Simulation summary

At the r²SCAN level, Rb3KBa2Cu2 (space group #164) shows a G of 2 GPa and an E of 6 GPa. At the r2SCAN+rVV10 level, CdGa2SnAs4 (space group #121) shows an a-axis lattice thermal conductivity at room temperature (r2SCAN, phonon BTE) of 12.26 W/m·K, a lattice contribution to the thermal conductivity along b at room temperature (Boltzmann transport, r2SCAN meta-GGA) of 12.26 W/m·K, a c-axis phonon thermal conductivity κ_ph at room temperature (Boltzmann transport equation, r²SCAN meta-GGA) of 10.79 W/m·K, a r2SCAN BTE mean free path Λ_50 at 50% thermal conductivity accumulation at room temperature of 201.0 nm, an isotopically pure average lattice thermal conductivity at room temperature (r2SCAN, BTE) of 11.99 W/m·K and a τ_4ph⁻¹/τ_tot⁻¹ for heat-carrying modes (r2SCAN-BTE, T = 300 K) of 11.9 %. At the the Bethe-Salpeter equation for an X-ray absorption spectrum (on r2SCAN's bands) level, Cs3KNa2Y2(O2)F10 (space group #71) shows a Bethe–Salpeter O 1s photoabsorption cross section at the lowest-energy peak of 5.84 Mb. According to HSE06, CuAuInAlTe4 (space group #82) has a calculated direct gap E_g^dir of 0.77 eV. At the r2SCAN+rVV10 level, GeSb4Se4 (space group #164) shows a density of 5.93 g/cm³, an energy relative to competing phases of 35 meV atom⁻¹, a cohesive energy of 3.06 eV per atom and a Fermi-level density of states of 0.01 per eV per atom. At the r²SCAN level, Sr3AuSn3 (space group C2/m) shows a mean atomic volume of 31.2 A^3/atom. At the r²SCAN level, Hg2SeS (space group Pna21) shows a mean atomic volume of 27.9 A^3/atom. According to harmonic phonons (r2SCAN+U, with PBEsol+U's Born charges), Mg4VO5 (space group P-3m1) has a softest zone-centre optic mode frequency (r²SCAN+U, negative when imaginary) of 50 cm⁻¹, a r2SCAN+U wavenumber of the highest optical mode at Γ excluding the non-analytical term of 712 cm⁻¹, a r2SCAN+U frequency of the lowest cell-doubling zone-boundary phonon (imaginary modes listed as negative) of 24 cm⁻¹, a wavenumber of the largest imaginary mode at the r²SCAN+U level (written as negative, 0 if absent) of 0 cm⁻¹, a highest r2SCAN+U phonon frequency of 716 cm⁻¹ and a mean phonon wavenumber at the r²SCAN+U level of 390 cm⁻¹. According to r2SCAN+U, Tl3CuO2 (space group #14) has a mean atomic volume of 23.2 A^3/atom. According to r2SCAN+rVV10, CaHgSiS4 (space group #40) has a calculated direct gap E_g^dir of 2.60 eV. At the r²SCAN level, the (010) surface plane of LaTiO2N (space group #46) shows an ionization potential (IP) of 5.10 eV. At the HSE06 level, Ag2ZnSnS4 (space group #6) shows a calculated E_g of 0.96 eV. According to r²SCAN, K4In3AlP4 (space group #6) has a bulk modulus of 31 GPa. According to r2SCAN+U, Na3Ga2V3O12 (space group #15) (temperature: 300) has a r2SCAN+U Boltzmann-transport lattice thermal conductivity κ_l along the highest-κ direction at room temperature of 1.84 W/m·K, an average κ_L at room temperature without isotope scattering (r2SCAN+U, phonon BTE) of 1.50 W/m·K, a four-phonon contribution to the total scattering rate of heat-carrying phonons at room temperature (BTE, r2SCAN+U) of 17.7 %, a phonon mean free path at 50% cumulative lattice thermal conductivity at room temperature (BTE, r2SCAN+U) of 2.8 nm, a κ_L along a at room temperature (BTE, r2SCAN+U) of 1.28 W/m·K and a b-axis κ_L at room temperature from the phonon BTE with r2SCAN+U of 1.37 W/m·K. According to r2SCAN+rVV10, the (001) surface plane of CdZnCl4 (space group #111) has a surface formation energy of 0.10 J/m². According to r²SCAN, the (112) surface plane of YNi2Si2 (space group #139) (ISPIN = 1) has a surface formation energy of 1.81 J/m². According to r²SCAN, LiAg2Sb (space group #63) has a density of 7.71 g/cm³, an energy relative to competing phases of 42 meV atom⁻¹, a cohesive energy of 2.68 eV per atom and a Fermi-level density of states of 0.21 per eV per atom. At the r²SCAN level, the (010) surface plane of AlBS3 (space group #9) shows a surface formation energy of 0.47 J/m². At the a learned potential, harmonic, on a structure that the potential relaxed and DFT didn't level, LaAu3In2 (space group #194) shows a lowest Γ-point optical phonon frequency from a machine-learned potential (negative if imaginary) of 30 cm⁻¹, a ML-potential frequency of the top Gamma-point phonon excluding the LO shift of 132 cm⁻¹, a MLIP-predicted frequency of the softest cell-doubling mode (negative for an unstable mode) of 18 cm⁻¹, a frequency of the most unstable phonon mode with a machine-learned interatomic potential (negative, or 0 if all modes are stable) of 0 cm⁻¹, a maximum phonon frequency (machine-learning potential) of 152 cm⁻¹ and a mean phonon frequency ⟨ω⟩ (MLIP) of 88 cm⁻¹. According to r²SCAN, the (112) surface plane of Ra2BiO4 (space group #139) has a surface formation energy of 0.54 J/m². According to r²SCAN, KBa2CrMo2O9 (space group #164) has a formation enthalpy of -2.56 eV per atom. At the HSE06 level, CaWON2 (space group #145) shows a calculated direct gap E_g^dir of 2.26 eV. At the r²SCAN level, BeSiN2 (space group P-4m2) (temperature: 300, grain: 20) shows a κ_L along the highest-κ direction at room temperature (r2SCAN, BTE) of 324.73 W/m·K, an isotopically pure average lattice thermal conductivity at room temperature (r2SCAN, BTE) of 296.58 W/m·K, a τ_4ph⁻¹/τ_tot⁻¹ for heat-carrying modes (r2SCAN-BTE, T = 300 K) of 2.2 %, a r2SCAN BTE mean free path Λ_50 at 50% thermal conductivity accumulation at room temperature of 160.0 nm, an a-axis lattice thermal conductivity at room temperature (r2SCAN, phonon BTE) of 324.73 W/m·K and a lattice contribution to the thermal conductivity along b at room temperature (Boltzmann transport, r2SCAN meta-GGA) of 324.73 W/m·K. According to r²SCAN, the (001) surface plane of Sc5GaS4 (space group #87) has a workfunction of 3.22 eV.